According to r²SCAN+U, monoclinic Ni2O7Sr4 in P2_1/c has a volume of 14 Å³ per atom.